Simulation summary

## C14 Laves phase Mg₂Cu₃Si
r2SCAN meta-GGA results
shear modulus G: 73 GPa
modulus of elasticity in tension: 180 GPa

## Rh₂Si₃Te₃ (R3̄)
r²SCAN+rVV10 results
enthalpy of formation: -0.42 eV/atom

## KBaSiTe₃ (C2/m)
HSE06 hybrid DFT results
calculated bandgap: 2.67 eV

## BeWH₄CO₄ (P6₃mc)
r²SCAN+rVV10 results
average volume per atom: 10.8 Å3/atom

## vanadium monosulfide (VS) (P1)
r²SCAN+rVV10 results
density ρ: 4.33 g/cm³
energy relative to competing phases: 266 meV atom⁻¹
cohesive energy of the solid: 5.08 eV/atom
measured: VS (phase not stated): density = 4.89 g/cm³ (specific gravity)

## rhombohedral sodium niobate (R3c)
HSE06 hybrid DFT results
calculated bandgap: 4.29 eV
measured: NaNbO3 (Pbcm): band gap = 3.4 eV (photoconductivity)

## Ni₃Ga₂Al (P1), (001) surface
r2SCAN meta-GGA results
energy of hydrogen adsorption with the regularized-restored SCAN (r²SCAN) functional: -0.20 eV

## RaMgGe (P4/nmm)
r2SCAN meta-GGA results
net spin moment: 0.00 μB/atom

## CsBe₂Al₂SbTe₄ (P4̄2₁m)
HSE06+D3 results
calculated E_g (direct): 2.00 eV
calculated fundamental gap including spin–orbit effects: 1.77 eV
density ρ: 5.02 g/cm³
energy relative to competing phases: 51 meV atom⁻¹

## Na₂HgTe (Fm3̄m)
DD-r²SCANH with spin-orbit coupling results
calculated bandgap: 1.34 eV

## SrNiGa₂Ge (I4mm), (112) surface, treated as non-magnetic
r2SCAN meta-GGA results
surface energy: 0.93 J/m^2

## MgCu (P6₃/mmc)
r2SCAN meta-GGA results
bulk modulus B: 80 GPa

## IrSbP (P2₁)
r²SCAN+rVV10 results
net spin moment: 0.00 μB/atom

## Ba₃SrCu₈Te₈ (Pm)
r2SCAN meta-GGA results
density ρ: 6.59 g/cm³
energy relative to competing phases: 39 meV atom⁻¹
cohesive energy of the solid: 3.71 eV/atom

## Pb₂Zr₁₁N₁₀ (P3̄m1)
r2SCAN meta-GGA results
density ρ: 7.98 g/cm³
cohesive energy of the solid: 6.75 eV/atom
D(E_F): 0.281 per eV per atom

## MnFe3N5 (P3m1)
r2SCAN meta-GGA results
bulk modulus B: 88 GPa